Calculated properties

Q: What does the RPA on formation and cohesion (on r²SCAN's orbitals) give for TiPt8 (I4/mmm)?
A: The cohesive energy E_coh from ACFDT-RPA is 5.95 eV atom⁻¹.

Task: estimate the r2SCAN meta-GGA result for ternary skutterudite Co2Sn3Se3.
Answer: net magnetization 0.0 Bohr magnetons per atom

Q: What does r2SCAN meta-GGA give for HoMnSn2 (P21/m)?
A: The shear elastic modulus is 25 GPa and the Young's modulus E is 66 GPa.

Task: estimate the r2SCAN meta-GGA result for the (11-1) surface of Na5AgO4 (C2/m).
Answer: surface formation energy 0.5 J/m^2

Task: estimate the r²SCAN+rVV10 result for platinum monoxide (P42/mmc).
Answer: E_form -0.4 eV atom⁻¹
Experimentally, it has a formation enthalpy of -71.2 kJ/mol (298 K).

Q: What does r2SCAN meta-GGA give for SmCrS3 (Pnma)?
A: The density ρ is 5.29 g/cc and the energy above the lowest-energy combination of other phases is 0 meV/atom.

Q: What does r²SCANh give for ZrPdSn (P63/mmc)?
A: The net magnetization is 0.0 Bohr magnetons per atom.

Task: estimate the r²SCAN+rVV10 result for the (001) surface of stannite Cu2HgSiTe4 (I-42m) (remark: may be polar).
Answer: surface formation energy 0.9 J/m^2